aqueous-phase reaction [Zr(OH)2(H2O)6]²⁺ + C7H6O3 → [Zr(C7H4O3)(H2O)6]²⁺ + 2 H2O, ligand, in any protonation state: salicylate by ωB97M-V/SMD//B3LYP-D4 with 12 explicit outer waters (remark: not checked against measurements, and ωB97M-V/SMD's mean absolute error on binding constants is 2.5 log units) -> log10 of the equilibrium constant at 25 °C 8.7, standard Gibbs energy of reaction at 25 °C -49.4 kJ/mol
wurtzite aluminium nitride in P63mc, Ni_Al center, charge -1, spin 1, about Cs symmetry, nucleus: N with 3 Al at 1.85 Å and 1 Ni at 2.03 Å, 2.03 Å from the atom with the most spin by r2SCAN on HSE06 geometries (remark: in a test radical the isotropic part was over 25% off the all-electron value) -> isotropic ¹⁴N hyperfine coupling a 8.65 MHz, axial ¹⁴N hyperfine coupling b (A∥ = a + 2b) 2.32 MHz